Within r²SCAN, cubic Au7Cu (Fm-3m) is found to have a theoretical band gap of 0.00 eV.